Simulation summary

At the HSE level, Mo2Ni3Pt3 (R-3m) (2 + 2 superlattice) (remark: doubtful: it includes the strain energy of another functional's geometry) shows a formation enthalpy of 0.10 eV/atom.
According to r²SCAN, trigonal YCu₃P₂ (P3̄m1) has a formation enthalpy of -0.65 eV/atom.
At the r²SCAN level, tetragonal BaMgSbH (P4/nmm) shows a formation enthalpy of -0.88 eV/atom.
At the BEEF-vdW level, trigonal ZnCdC₂N₄ (P3̄m1) (3/3 SL) shows a cell volume per atom of 12.6 Å³ per atom.